First-principles data

| Crystal | Symmetry | Method | Result |
|---|---|---|---|
| LuVO3 perovskite | - | r2SCAN+U | formation energy -3.25 eV/atom |
| MgZnGe2As4 | I-4 | ensemble Monte Carlo (on r2SCAN's valleys corrected by HSE06) | fall of the electrons' velocity between the field of its maximum and twice that field 0.00 %; maximum drift velocity of electrons 1.14 10⁷ cm/s; field at which electrons reach 90% of their maximum velocity 2.9 kV/cm; electron mobility along the field by Monte Carlo 5900 cm²/(V s); mean energy of electrons at 100 kV/cm 0.511 eV; mean velocity of electrons over their first 50 nm at 100 kV/cm 2.95 10⁷ cm/s |